Calculated properties

| Formula | Space group | System | Method | Energy of formation [eV/atom] |
|---|---|---|---|---|
| AuIrBa₆ | P2₁/m | no spin | DFT-r2SCAN | -0.29 |
| NaSi₂N₃ | Cmc2₁ | - | DFT-r2SCAN | -1.22 |